hafnium aluminum nitride (Hf10Al6N) (P-31m) by PET-OMat-S (machine-learned potential) → energy of formation -0.50 eV per atom
Mg5ZnS4TeSe (Pm) by PET-MAD-S 1.6 (machine-learned potential) → energy of formation -1.41 eV per atom
stannite Cu2ZnSiTe4 (I-42m) by DFT (PBEsol) → energy of formation -0.14 eV per atom
Ta-Pd-In compound TaPd2In (P4/mmm) by vdW-DF-cx → energy of formation -0.30 eV per atom
tantalum gold carbide (Ta2Au2C) (R-3m) by r²SCAN+SOC → energy of formation -0.42 eV per atom
NaSc2AsO6 (R3) by DFT (PBEsol) → energy of formation -2.57 eV per atom
zinc aluminum tin nitride (ZnAl2SnN4) (Pm) by RPA@r²SCAN → energy of formation -0.78 eV per atom
Ti-Mn-Ir-Sn compound TiMnIrSn (F-43m) by DFT (r2SCAN) → energy of formation -0.39 eV per atom
palladium phosphide (Pd5P) (Cmme) by hybrid DFT (HSE06) (remark: doubtful: it includes the strain energy of another functional's geometry) → energy of formation -0.24 eV per atom
NdRu2AsP (I4mm) by PET-OMat-S (machine-learned potential) → energy of formation -0.87 eV per atom
tin molybdenum sulfide (SnMoS4) (Cm) by hybrid DFT (HSE06) (remark: doubtful: it includes the strain energy of another functional's geometry) → energy of formation -0.27 eV per atom
Co-Pd compound CoPd2 (Cmcm) by MACE-MPA-0 (machine-learned potential) → energy of formation 0.04 eV per atom